Computed values

Crystal & Space group & Case & Functional & Remark & Result \\
\hline
WN & Pm-3m & diffusion of interstitial Mn & optB86b-vdW on r²SCAN geometries & - & m_Mn at the TS 0.99 μ_B \\
SiBr3Cl adsorbate on the silicon-terminated (112) face of tetragonal-phase WSi2 & - & - & detailed balance with unit sticking on optB88-vdW//rev-vdW-DF2 & the same calculation in rev-vdW-DF2 missed its lab check on binding energies & desorption rate constant at 200 °C, log10(k/s⁻¹) 10.8; desorption rate constant at 300 °C, log10(k/s⁻¹) 11.8; desorption rate constant at 400 °C, log10(k/s⁻¹) 12.5 \\
monoclinic Ga2O3 & - & interstitial H adjacent to interstitial H (H_i–H_i), charge 0, Cs symmetry, local vibrational mode: the highest of 4, mainly a stretch of H-H & HSE06 at r²SCAN's lattice & the structure may be metastable in r2SCAN & harmonic frequency ω 4401 cm⁻¹ \\
clean (01-12) facet of α-Fe2O3 & - & reaction Fe* + NbF5(g) → [1 Nb in Fe's place, with 2 F adsorbed]* + FeF3(g) at a top Fe atom (originally bonded to 5 O), surface unit cell of 1.35 nm² & RPBE//r²SCAN+rVV10 & not checked against measurements & energy of reaction for the conversion 0.81 eV \\
gas-phase dissociation W(OMe)2⁻ → W(OMe) + OCH3⁻ & - & - & ωB97M-V//ωB97X-D3(BJ) & not checked against measurements; a ground state's spin is unsure; the ion is at best metastable & E_diss at 0 K 3.69 eV \\
amorphous SiO2 surface with an OH density of 4.1 nm⁻² & - & reaction O-H* + Ru(chd)(CO)3 → O-Ru(CO)3(chd·H)* (Ru(chd)(CO)3 = tricarbonyl(1,3-cyclohexadiene)ruthenium) at a full inhibitor layer of acetic acid (bound by AcOH + OH* → C2H3O2* + H2O; 3.4 per nm²), less one molecule per cell,, surface cell area 1.45 nm², p = 10 Pa & transition-state theory on r²SCAN+rVV10 & not checked against measurements; an unconfirmed saddle; one patch of a glass that a learned potential made; the slab has a lower form; with estimated vibrations & log10 of the pre-exponential factor for the reaction from the adsorbed state in s⁻¹ at 250 °C 12.5; log10(k/s⁻¹) from the adsorbed state at 250 °C -1.0 \\
gaseous Mo(CH3O)(OH)Br2 & - & - & PW6B95-D3(BJ)//ωB97X-D3(BJ) & the singlet is spin-contaminated, so the true gap may be twice this & spin-state splitting (singlet minus triplet) 32.0 kJ mol⁻¹ \\
amorphous-phase AlN & - & one He atom, in a ring of 4 Al and 4 N atoms at the bottleneck of a single cell, with a closest contact of 2.00 Å (He–Al), centered 1.26 Å from the nearest atom in the unperturbed amorphous structure & rev-vdW-DF2 on r²SCAN+rVV10 geometries & not checked against measurements; a learned potential made the glass; bonds of the glass change & permeation activation energy EP (maximum along the most favorable pathway through the glass, measured from the free gas) 2.73 eV; energy barrier for diffusion along the easiest path through the glass (highest point minus lowest-energy site) 2.43 eV \\